Calculated properties

At the r2SCAN+rVV10 level, a sheet of InGa2Se2S (space group Cm) (2 layers) (remark: doubtful) shows an electron affinity of 4.02 eV. At the DFT (LDA) level, the (11-20) face of HgSiN2 (space group P3m1, No. 156) (film thickness 9.4 Å) (remark: doubtful: the cells may differ in a second way, such as a distortion that only some of them made, so their differences needn't come from the stated change) shows an electron affinity of 4.20 eV.